Calculated properties

Crystal, Space group, Functional, Root-mean-square displacement of Te along one axis at 298 K by r2SCAN [Å]
Pd2AsTe, P21/c, "r2SCAN, harmonic", 0.0993